Simulation summary

At the ωB97M-V//ωB97X-D3(BJ) level, ZrCl3(OAc)⁺ → ZrCl2(OAc)⁺ + Cl (gas phase) (remark: not checked against measurements) shows a ΔE_diss(0 K) of 1.12 eV.

At the CCSD(T)//PBE0-D3(BJ) level, the gas-phase reaction CF3I → CF3 + I shows a bond dissociation enthalpy at 298 K of 220.4 kJ/mol.

At the DFT (r2SCAN) level, an O atom (bonded to 2 In and 1 Zn; 3.07 Å from the defect) at an O vacancy (charge +2; the missing O was bonded to 2 In and 1 Ga; nearest metals In at 2.2 Å, Ga at 2.7 Å, Zn at 2.7 Å, In at 2.7 Å and Zn at 3.0 Å) in amorphous In-Ga-Zn oxide (In:Ga:Zn = 2:1:1) (remark: not checked against measurements; a learned potential made the glass; without the cell's charged background, about 0.2 eV higher per unit of positive charge; with the core hole its sign may differ) shows an initial-state O 1s core-level shift (CLS) from the mean O binding energy in the defect-free film of -0.22 eV and a defect-induced initial-state shift in the O 1s binding energy of the same atom of 0.38 eV.

At the DFT (r2SCAN) level, an O atom (bonded to 4 In; 3.72 Å from the defect) at an O vacancy (charge 0; the missing O was bonded to 3 In; nearest metals In at 1.8 Å, In at 2.3 Å, In at 2.3 Å, In at 3.1 Å and In at 3.6 Å) in non-crystalline In–Ga–Zn oxide with [In]:[Ga]:[Zn] = 10:1:1 (remark: such values missed their lab check; a learned potential made the glass; it may ionize in a larger cell; the sign means little, as η is near 1) shows a C_Q(¹⁷O) of -2.53 MHz and an EFG asymmetry parameter η of 0.92.